Calculated properties

Calculations on the gas-phase ion-pair formation e⁻ + VO(OiPr) → V(OiPr)⁺ + O⁻ + e⁻ with CCSD(T)//ωB97X-D3(BJ) (remark: not checked against measurements; some of this molecule's thresholds have a large triples correction) yield a thermochemical threshold energy at 0 K of 11.56 eV.

Calculations on the gas-phase dissociative ionization e⁻ + SiCl2(OtBu) → SiCl(OtBu)⁺ + Cl + 2 e⁻ with r2SCAN-D4//ωB97X-D3(BJ) (remark: not checked against measurements) yield a thermochemical threshold energy at 0 K of 11.44 eV.

Calculations on the gas-phase dissociative ionization e⁻ + SnMe2I → SnMe2⁺ + I + 2 e⁻ with r2SCAN-D4//ωB97X-D3(BJ) (remark: not checked against measurements) yield a thermochemical threshold energy at 0 K of 9.58 eV.

With PBE0-D3(BJ)//ωB97X-D3(BJ), we obtain for the gas-phase dissociative ionization e⁻ + AlMe3(CO) → AlMe2(CO)⁺ + CH3 + 2 e⁻ (remark: not checked against measurements) a thermochemical threshold energy at 0 K of 9.19 eV.

With B2GP-PLYP-D3(BJ)//ωB97X-D3(BJ), we obtain for GaO⁺ formation from gas-phase GaOCl (e⁻ + GaOCl → GaO⁺ + Cl + 2e⁻) (remark: not checked against measurements) a thermochemical threshold energy at 0 K of 13.72 eV.

Calculations on the gas-phase ion-pair dissociation e⁻ + VBr2 → VBr⁺ + Br⁻ + e⁻ with B2GP-PLYP-D3(BJ)//ωB97X-D3(BJ) (remark: not checked against measurements) yield a thermochemical threshold energy at 0 K of 8.23 eV.

With CCSD(T)//ωB97X-D3(BJ), we obtain for the gas-phase dissociative ionization e⁻ + SnH2F2 → SnHF2⁺ + H + 2 e⁻ (remark: not checked against measurements) a thermochemical threshold energy at 0 K of 12.05 eV.

With r2SCAN-D4//ωB97X-D3(BJ), we obtain for the gas-phase ion-pair formation e⁻ + GaH(AsH3) → Ga(AsH3)⁺ + H⁻ + e⁻ (remark: not checked against measurements) a thermochemical threshold energy at 0 K of 7.62 eV.